First-principles data

Q: What does r2SCAN meta-GGA give for monoclinic Na2HfSi4O11 [C2/c]?
A: The per-atom electron population of the occupied Hf(5d) states is 1.7, the Hf 5d-band center vs. VBM (occupied states) is -3.19 eV, the per-atom electron population of the occupied Si(3p) states is 0.9, the Si 3p-band center vs. VBM (occupied states) is -4.56 eV, the per-atom electron population of the occupied O(2p) states is 5.2 and the O 2p-band center vs. VBM (occupied states) is -2.64 eV.

Q: What does r2SCAN meta-GGA give for hexagonal ScZnSn [P63/mmc]?
A: The per-atom electron population of the occupied Sn(5p) states is 3.6 and the mean energy of the filled tin 5p states measured from the Fermi level is -2.94 eV.

Task: estimate the r2SCAN meta-GGA result for triclinic Ag5AuSe3 [P-1].
Answer: per-atom electron population of the occupied Ag(4d) states 9.9, mean energy of the filled silver 4d states measured from the Fermi level -4.17 eV, per-atom electron population of the occupied Au(5d) states 9.7, mean energy of the filled gold 5d states measured from the Fermi level -4.00 eV, per-atom electron population of the occupied Se(4p) states 4.8 and mean energy of the filled selenium 4p states measured from the Fermi level -3.51 eV

Q: What does r2SCAN meta-GGA give for trigonal ZnGeF6 [P-31c]?
A: The per-atom electron population of the occupied F(2p) states is 5.6 and the F 2p-band center vs. VBM (occupied states) is -2.05 eV.

Task: estimate the r²SCAN+rVV10 result for C10H4Cl6N2 [C2/c].
Answer: per-atom electron population of the occupied Cl(3p) states 5.0 and Cl 3p-band center vs. VBM (occupied states) -2.49 eV

Task: estimate the r²SCAN+rVV10 result for orthorhombic RbEuHgSe3 [Cmcm].
Answer: per-atom electron population of the occupied Rb(4p) states 6.0, mean energy of the filled rubidium 4p states measured from the Fermi level -10.54 eV, per-atom electron population of the occupied Eu(5d) states 1.8, per-atom electron population of the occupied Eu(4f) states 6.5, mean energy of the filled europium 4f states measured from the Fermi level -0.78 eV and per-atom electron population of the occupied Hg(5d) states 9.9

Task: estimate the r2SCAN meta-GGA result for orthorhombic YZn3 [Pnma].
Answer: per-atom electron population of the occupied Y(4d) states 2.8, mean energy of the filled yttrium 4d states measured from the Fermi level -1.97 eV, per-atom electron population of the occupied Zn(3d) states 10 and mean energy of the filled zinc 3d states measured from the Fermi level -7.31 eV

Q: What does r2SCAN meta-GGA give for rhombohedral YPd4Zn3 [R-3m]?
A: The per-atom electron population of the occupied Y(4d) states is 2.1, the mean energy of the filled yttrium 4d states measured from the Fermi level is -2.84 eV, the per-atom electron population of the occupied Pd(4d) states is 9.5, the mean energy of the filled palladium 4d states measured from the Fermi level is -3.29 eV, the per-atom electron population of the occupied Zn(3d) states is 10 and the mean energy of the filled zinc 3d states measured from the Fermi level is -7.41 eV.